DFT results

Within DFT (r2SCAN), Cr→Al substitution (Cr in place of Al) at the Σ3 (111)[1-10] symmetric tilt GB in CsCl-structure RuAl (most favorable segregation site, 1 solute per 0.62 nm²) is found to have a distance from the Cr solute to the nearest Ru atom of 2.34 Å, a distance from the Cr solute to the nearest Al atom of 2.94 Å, a Bader charge of the Cr solute of 0.82 e, a Hirshfeld-partitioned magnetic moment of solute Cr of 0.00 μ_B and a Voronoi cell volume of the Cr solute of 13.8 Å³.